DFT results

a-As$_{11}$Te$_{30}$Se$_{48}$S$_{11}$ | r2SCAN meta-GGA | static dielectric constant: 11.591
amorphous As8Se65Te27 | r2SCAN meta-GGA | static dielectric constant: 13.137
a-Ga$_{16}$Se$_{84}$ | r2SCAN meta-GGA | static dielectric constant: 11.225
amorphous Bi25Ga15Al11Te49 oxide | r2SCAN meta-GGA (remark: a learned potential made the glass) | static dielectric constant: 18.932